First-principles data

[r2SCAN+rVV10 with HSE06 band edges] Pnnm FeAs2(101) on P-4m2 AlInP2(100) [zincblende (110)]: valence-band edge of FeAs2 above that of AlInP2 = 0.30 eV, conduction-band edge of FeAs2 above that of AlInP2 = -0.56 eV
[r2SCAN+rVV10 with HSE06 band edges] I4/mmm Gd2BiO2(101) on Cmcm BaPdS2(010) (remark: this method failed a lab check: a barrier's change between two metals on one substrate; 4f levels left out): n-type SBH = 0.10 eV, p-type SBH = 1.10 eV
[r2SCAN+rVV10 with HSE06 band edges] SnF3(111)/SrCN2(01-12) heterointerface: valence-band edge of SnF3 above that of SrCN2 = -1.98 eV, conduction-band edge of SnF3 above that of SrCN2 = -2.42 eV
[r2SCAN+rVV10] Ta2C(10-10)/Nb5Ge3(110) stack: ideal work of separation = 6.36 J/m², shortest nearest-neighbor distance across the interface = 2.05 angstrom, contact potential Vc = 1.37 eV
[r2SCAN+rVV10 with HSE06 band edges] NbC(100)/InGaP2(112) [zincblende (110)] Schottky contact (remark: this method failed a lab check: a barrier's change between two metals on one substrate): n-type SBH = 0.93 eV, p-type SBH = 0.85 eV
[r2SCAN with HSE06 band edges] CaTi in contact with a-SiO2 (remark: a learned potential made the glass; doubtful): p-type SBH = 6.202 eV
[r2SCAN] crystalline RuZn on amorphous ZrO2 with 2 O/nm² between them (remark: a learned potential made the glass; this method failed its lab check): gate electrode EWF = 4.754 eV
[r2SCAN with HSE06 band edges] K/H-terminated diamond(111) interface (remark: this method failed its lab check): n-type SBH = 3.15 eV, p-type SBH = 2.15 eV
[r2SCAN+rVV10] I-4 Ni3P(110) on P63/mmc BN(0001): shortest nearest-neighbor distance across the interface = 2.96 angstrom, interface dipole potential step ΔV = 0.84 eV
[r2SCAN with HSE06 band edges] NiSi2/Ga2AsP(001) interface (remark: this method failed a lab check: a barrier's change between two contacts on one III–V crystal; this method failed a lab check: a barrier's change between two nitrides or other such compounds on Si or Ge): n-type SBH = 1.36 eV, p-type SBH = 0.45 eV
[r2SCAN] Si(001)/Er3Si5(11-21) heterointerface with As atoms occupying Si sites, sheet concentration of 0.42×10¹⁴ atoms/cm² (remark: an idealized interface; this method failed its lab check): ΔE_seg (bulk Si → interface) = -1.13 eV, interfacial segregation energy relative to bulk Er3Si5 = -0.48 eV, ΔΦBn (doped − undoped) = -0.01 eV
[r2SCAN+rVV10 with HSE06 band edges] Cu(111) on MgSiN2(100) (β-NaFeO2 structure): n-type SBH = 3.32 eV